crystal, symmetry, system, method, remark, result
Cu₂ZnSiS₂Se₂, "Fmm2, No. 42", -2% equibiaxial strain in (001), r2SCAN+D4, -, calculated direct band gap 1.322 eV
Pb2HgZn3Te6, P3m1, -, MACE-MPA-0 (machine-learned potential), without LO-TO splitting, maximum zone-center phonon frequency (no LO-TO splitting) 165 cm^-1
intermetallic AgMg₃Zn₂, "Amm2, No. 38", -, HSE06 hybrid DFT, -, B0 53 GPa
α-P₄S₅, -, -, PET-OMAD-S+D3(BJ) (machine-learned potential), -, minimum optical phonon frequency ω_min at the Γ point (imaginary modes negative) 34.58 cm^-1
ScAgCuAl, F-43m, -, HSE06 hybrid DFT, -, average DOS within approximately ±0.2 eV of the Fermi level 0.302 states/eV per atom; Fermi-surface average of vF 7.187 10⁵ m/s; GH 38.27 GPa; polycrystalline Young's modulus (Hill) 102.1 GPa; C11 130.2 GPa; C12 88.59 GPa
Sb₃Al₂N₅, "I4̄m2, No. 119", keeping the In₃Al₂N₅ lattice, DFT-LDA, -, average DOS within approximately ±0.2 eV of the Fermi level 0.345 states/eV per atom
Nb₃MoS₅Se₃, "P3m1, No. 156", -, GFN1-xTB (tight binding), doubtful: it relaxed to a cell whose proportions differ from the given one's by over 8%, average DOS within approximately ±0.4 eV of the Fermi level 0.793 states/eV per atom
Mg₃ZnSe₃Te, "Pm, No. 6", keeping the Cd₃ZnSe₃Te lattice, PET-OMat-S (machine-learned potential), without LO-TO splitting, maximum zone-center phonon frequency (no LO-TO splitting) 263 cm^-1